DFT results

C<sub>5</sub>HfSi<sub>2</sub>W<sub>2</sub> in P3m1, #156 / GGA-PBEsol / lowest optical phonon at the zone centre (negative if imaginary) -26.02 cm⁻¹
CuScSe<sub>2</sub> in R-3m, #166 / LDA / lowest optical phonon at the zone centre (negative if imaginary) 59.22 cm⁻¹
Al<sub>3</sub>Co<sub>4</sub>Ge in P4/mmm, #123, -2% equibiaxial strain in (001) / r²SCAN / lowest optical phonon at the zone centre (negative if imaginary) 116.4 cm⁻¹
BaZrRhAl in F-43m / GGA-PBEsol / lowest optical phonon at the zone centre (negative if imaginary) 106.7 cm⁻¹
BeCu<sub>2</sub>I<sub>4</sub> in I-42m, #121 / r²SCAN / lowest optical phonon at the zone centre (negative if imaginary) 51.97 cm⁻¹ / mean electronic relative permittivity 4.806 / long-wavelength refractive index (mean over directions) 2.192 / birefringence (extraordinary less ordinary index) -0.004
Be<sub>3</sub>Se<sub>4</sub>Zn in P-43m, #215, pressurized to 2.5 GPa / r²SCAN / lowest optical phonon at the zone centre (negative if imaginary) 106.1 cm⁻¹
AsO<sub>6</sub>SbSc<sub>2</sub> in R3m, #160, +0.8% equibiaxial strain in (10-10) / r²SCAN / lowest optical phonon at the zone centre (negative if imaginary) 74.94 cm⁻¹
Mo<sub>2</sub>RhTi<sub>3</sub> in P4/mmm, #123 / PET-OMAD-S (machine-learned potential) / lowest optical phonon at the zone centre (negative if imaginary) 79.38 cm⁻¹
Mn<sub>2</sub>RuTi<sub>2</sub> in R-3m, #166 / r²SCAN (remark: doubtful) / lowest optical phonon at the zone centre (negative if imaginary) 166.9 cm⁻¹
Ag<sub>4</sub>AuNi in P4/mmm, #123, lattice fixed to that of Rh<sub>4</sub>NiAu / MACE-MPA-0 (machine-learned potential) / lowest optical phonon at the zone centre (negative if imaginary) 68.86 cm⁻¹
Al<sub>3</sub>As<sub>3</sub>In<sub>2</sub>P<sub>2</sub> in R3m, #160, pressurized to 4.5 GPa / r²SCAN / lowest optical phonon at the zone centre (negative if imaginary) 40.82 cm⁻¹ / mean electronic relative permittivity 8.527 / long-wavelength refractive index (mean over directions) 2.920 / birefringence (extraordinary less ordinary index) 0.038
gallium(II) selenide (GaSe) in C2/m, #12, lattice fixed to that of GaTe / rVV10 / lowest optical phonon at the zone centre (negative if imaginary) 43.26 cm⁻¹
Ti3WN2 in Imma / r²SCAN / lowest optical phonon at the zone centre (negative if imaginary) -48.92 cm⁻¹
NbNi<sub>2</sub> in Cmcm, #63, +0.8% equibiaxial strain in (001) / SevenNet-0 (machine-learned potential) / lowest optical phonon at the zone centre (negative if imaginary) 102.7 cm⁻¹
Pb<sub>2</sub>SeSn<sub>2</sub>Te<sub>3</sub> in R3m, #160, +0.5% equibiaxial strain in (0001) / r²SCAN (remark: doubtful: the cells may differ in a second way, such as a distortion that only some of them made, so their differences needn't come from the stated change) / lowest optical phonon at the zone centre (negative if imaginary) -42.50 cm⁻¹
HgMg<sub>3</sub>O<sub>4</sub> in P-43m, #215 / WC / lowest optical phonon at the zone centre (negative if imaginary) 91.86 cm⁻¹